We ran HSE06 (partly with r²SCAN force constants) + T-matrix and Boltzmann transport on a substitutional Se atom (Se<sub>C</sub>) in diamond (carbon) (q = +2, without phonon-carrier scattering) (remark: the same calculation in r2SCAN missed its lab check on dopants that give free carriers; from a small supercell, whose images affect the defect strongly) and found that its defect density threshold for 10% suppression of κ<sub>ph</sub> at room temperature is 1.2e+18 cm⁻³ and its defect density threshold for 50% suppression of κ<sub>ph</sub> at room temperature is 2.1e+19 cm⁻³.